When SrPdNi4 [P-6m2] is calculated with r2SCAN meta-GGA, the density is 7.814 g/cm³, the mean distance to the nearest neighbour is 2.541 Å, the lattice constant a is 5.122 Å, the lattice constant c is 4.010 Å and the mean distance from the Ni site to its first shell of neighbours is 2.511 Å.